First-principles data

PET-OMat-S (machine-learned potential) run on rhombohedral V2Zn2C (R-3m, #166) finished: elastic constant C44 = 22.90 GPa, Poisson's ratio (Hill average) = 0.327, longitudinal speed of sound in a polycrystal = 5.205 km/s, transverse speed of sound in a polycrystal = 2.638 km/s, elastic Debye temperature = 376.8 K
PET-MAD-S 1.6 (machine-learned potential) run on orthorhombic In2Al3As5 (Imm2, #44) finished: energy of formation = -0.5 eV per atom
r2SCAN run on orthorhombic PbLaKSeTe2 (Cmcm, #63) finished: energy of formation = -1.3 eV per atom
rVV10 run on MoPtSe4 (P-6m2) (remark: without LO-TO splitting) finished: top optical phonon = 307 cm⁻¹
evGW0@r2SCAN run on Ag2CdSnBr6 (R3), on the lattice of Na2CdSnBr6 finished: calculated smallest direct gap = 3.931 eV
PET-OMAD-S (machine-learned potential) run on tetragonal ZrSnTe4 (I-4, #82) finished: shear modulus (Hill average) = 7.28 GPa, Young's modulus (Hill average) = 18.20 GPa, elastic constant C11 = 15.84 GPa, elastic constant C12 = 6.00 GPa, elastic constant C13 = 11.14 GPa, elastic constant C33 = 31.90 GPa
HSE06 run on FeSi2 (P4/mmm), -0.8% biaxial strain in the (001) plane finished: density of states within about 0.2 eV of the Fermi level = 0.302 states/eV per atom, mean Fermi velocity = 3.113 10⁵ m/s, energy relative to the unstrained cell = 2.217 meV/atom, mean in-plane stress, positive in tension = -3.866 GPa
HSE06 run on rhombohedral SnPb3S8 (R-3, #148) finished: density = 5.027 g/cm³, mean distance to the nearest neighbour = 2.373 Å, lattice constant a = 9.816 Å, lattice constant c = 11.84 Å, mean distance from Pb to its 6 nearest neighbours = 2.992 Å, mean distance from Sn to its 6 nearest neighbours = 2.935 Å
r2SCAN run on In2Ga2PSbN2 (Pm) finished: volume = 19 Å³ per atom
HSE06 run on beta-trisilicon tetranitride finished: calculated band gap = 5.8 eV [experimental value: Si3N4 (amorphous): band gap = 5.0 eV (approximate value)]
r2SCAN run on TiCr3N4 (Pm-3m) (remark: not the ground state) finished: net moment = 1.0 μB per atom
PBEsol run on Ca2PdPtN2 (Pmmm) finished: energy of formation = -0.7 eV per atom